Simulation summary

Pd₃Pt₃V₂ in Fmmm by MACE-MPA-0 (machine-learned potential) -> lowest optical phonon at the zone centre (negative if imaginary) 39.30 cm⁻¹
AgF₆NaV in F4̄3m by PET-OMat-S (machine-learned potential) -> lowest optical phonon at the zone centre (negative if imaginary) -112.6 cm⁻¹